First-principles data

non-crystalline InGaZnO4, O atom (neighbours Ga at 1.91 Å (which has 4 O), In at 2.21 Å (4 O), In at 2.33 Å (6 O), In at 2.42 Å (6 O); 1.95 Å from the defect) at an O vacancy (charge +2; the missing O was bonded to 3 In and 1 Zn; nearest metals In at 2.2 Å, Zn at 2.3 Å, In at 2.4 Å, In at 2.6 Å and Ga at 3.1 Å), broadened by 1 eV, energy scale aligned to the experimental peak of ZnO by r2SCAN with a full core hole (remark: not checked against measurements; a learned potential made the glass) => O K-edge XAS peak cross-section (1st of 3 peaks) 1.19 Mb, O K-edge absorption cross section at the 2nd of 3 peaks 0.47 Mb, O K-edge absorption cross section at the 3rd of 3 peaks 0.41 Mb